First-principles data

wurtzite gallium nitride (P63mc), F_i–In_Ga pair, charge 0, spin 1/2, about C1 symmetry, nucleus: Ga with 4 N at 1.91 to 1.94 Å, 1.91 Å from the atom with the most spin | HSE06 (remark: this charge is never the stable one) | quadrupole coupling eQVzz/h of ⁶⁹Ga 14.7 MHz | field-gradient asymmetry η 0.30 | net spin on the atom (in its Voronoi cell) 0.000 electrons | net s spin on the atom (in its PAW sphere) -0.006 electrons | net p spin on the atom (in its PAW sphere) -0.011 electrons | net d spin on the atom (in its PAW sphere) 0.012 electrons